Simulation summary

Q: What does SevenNet-l3i5 (machine-learned potential) give for Pb4HfZrTi2O12 [I4mm]?
A: The E_form is -2.4 eV atom⁻¹.

Q: What does vdW-DF-cx give for tetragonal AlScYLaO6 [I-4] (remark: doubtful: it includes the strain energy of another functional's geometry)?
A: The E_form is -3.7 eV atom⁻¹.

Q: What does PBEsol give for orthorhombic VZrP [Pnma]?
A: The E_form is -1.2 eV atom⁻¹.

Q: What does LDA give for CdNiS2 [P3m1] (remark: doubtful: it includes the strain energy of another functional's geometry)?
A: The E_form is -0.4 eV atom⁻¹.

Q: What does r²SCAN+D3(BJ) give for a freestanding sheet of orthorhombic TiZr3Se8 [Pmm2] (1 layer thick)?
A: The E_form is -1.3 eV atom⁻¹.

Task: estimate the optB88-vdW result for monoclinic Zn4S3Se [Cm].
Answer: E_form -0.9 eV atom⁻¹

Task: estimate the PBE+D3(BJ) result for a sheet of In2Ga2Te2SeS (remark: doubtful: it includes the strain energy of another functional's geometry).
Answer: E_form -0.3 eV atom⁻¹

Q: What does optB88-vdW give for monoclinic Pt2GeSi [P21/m]?
A: The E_form is -0.5 eV atom⁻¹.

Task: estimate the PBE result for monoclinic MoWTe4 [P21/m] (remark: doubtful: it includes the strain energy of another functional's geometry).
Answer: E_form -0.1 eV atom⁻¹

Q: What does AM05 give for hexagonal La2Be3P4 [P-6m2] (remark: doubtful: it includes the strain energy of another functional's geometry)?
A: The E_form is -0.6 eV atom⁻¹.

Task: estimate the PET-OMAD-S (machine-learned potential) result for rhombohedral B2CSe [R3m] (remark: doubtful: it includes the strain energy of another functional's geometry).
Answer: E_form 0.2 eV atom⁻¹

Q: What does PBE give for Si2ZrTiO8 [Pmm2]?
A: The E_form is -2.9 eV atom⁻¹.